compound, symmetry, method, formation energy [eV per atom]
monoclinic AgCd2InS4, P2/m, HSE06+D3, -0.6